DFT results

crystal & symmetry & case & functional & remark & result \\
\hline
rhombohedral Ge$_3$Si$_5$ & R3m & [0001] axis strained uniaxially by +0.8% & Tersoff (force field) & - & strain-induced change in total energy 0.672 meV/atom; uniaxial stress σ (positive in tension) 1.286 GPa \\
rhombohedral Sn$_2$Si$_3$C$_4$Ge & R3m & 3 GPa & HSE & - & density of states within about 0.2 eV of the Fermi energy 0.084 states/eV per atom \\
trigonal Cd$_5$HgSe$_4$Te$_2$ & P3m1 & [11$\bar{2}$0] axis strained uniaxially by +1.5% & MACE-MPA-0+D3(BJ) (machine-learned potential) & - & cell volume per atom 31.2 Å³/atom \\
rhombohedral Ir$_2$CoAl$_4$ & R$\bar{3}$m & - & HSE & - & bulk modulus B 187 GPa \\
Si4GeC3 & P-43m & - & r²SCAN & - & density of states within about 0.4 eV of the Fermi energy 0.144 states/eV per atom; maximum phonon frequency at Γ (simulation cell) 664.1 1/cm; ΔH$_{mix}$ relative to SiC (F$\bar{4}$3m) and SiGe (F$\bar{4}$3m) 424.7 meV/atom \\
CaPtPb2O6 & Cmmm & at 7.5 GPa & optB88-vdW & - & cell volume per atom 14.1 Å³/atom \\
Y3Zn2CdIn6 & C2/m & - & TM & doubtful: it includes the strain energy of another functional's geometry & formation energy per atom -0.44 eV/atom \\
monoclinic KBr$_2$ & C2/m & ε$_{biax}$ = +4.5% in the (100) plane, all other strains zero & GGA-PBEsol & - & lowest ω$_{opt}$(Γ) (< 0 if imaginary) 26.07 1/cm \\
orthorhombic CsRb$_3$Br$_3$I & Amm2 & - & GGA-PBEsol & - & aggregate shear-wave velocity V$_S$ 1.305 km s⁻¹; Debye temperature from elastic constants 122.8 K \\
hexagonal CdZnSn & P6$_3$mc & - & HSE & - & computed band-gap energy 0.00 eV \\
BaMg2SeS2 & Immm & +3% uniaxial strain along [001] & r²SCAN & - & d$_{max}$ from S to its first coordination shell 2.614 Å; mean ε$_{trans}$ -0.707 % \\
tetragonal V$_3$Cu$_2$ & I4/mmm & 4 GPa & PBEsol+SOC & - & density of states within about 0.2 eV of the Fermi energy 0.738 states/eV per atom \\
tetragonal Sr$_2$SeH$_2$ & I4/mmm & - & r²SCAN & - & formation energy per atom -1.30 eV/atom \\
orthorhombic ScNi$_4$Al & Cmmm & - & HSE12s & - & cell volume per atom 12.9 Å³/atom \\
hexagonal Ca$_2$Hg$_2$SiGe & P$\bar{6}$m2 & - & GGA-PBEsol & - & formation energy per atom -0.48 eV/atom \\
MgCu2SnOSe3 & Cm & - & HSE & - & computed band-gap energy 0.61 eV \\